Calculated properties

Compound & Space group & Method & Atomic volume [Å³ per atom] \\
\hline
ordered HgTe0.5S0.5 & P-4m2 & AM05 & 29.3 \\